Calculated properties

When a C dopant on an Al site (CAl) in AlN (charge +2, spin 1/2, about Cs symmetry, nucleus: Al with 4 N at 1.88 to 1.90 Å, 3.37 Å from the atom with the most spin) is calculated with hybrid DFT (HSE06) (remark: the isotropic part lacks core polarization), the smallest-magnitude principal value of the ²⁷Al hyperfine tensor is 0.19 MHz, the intermediate-magnitude principal value of the ²⁷Al hyperfine tensor is 0.28 MHz and the largest-magnitude principal component of A(²⁷Al) is 2.01 MHz.